Computed values

1. bare Cu(111) surface versus an amorphous Si3N4 surface with 4.3 NH2 per nm² and 4.3 NH per nm², initial uptake of isopropoxodimethylaluminium with no inhibitor, precursor at 10 Pa: transition-state theory on rev-vdW-DF2//r2SCAN+rVV10 (no better than guessing on published processes) (remark: this method missed its lab check on sticking probabilities; first steps on ideal surfaces, not a film's selectivity; one patch of a glass that a learned potential made; the slab has a lower form; this approach missed its lab check on selectivity; uptake on Cu(111) may be too high) log10 of the uptake rate on Cu(111) over that on Si3N4 (150 °C) -0.4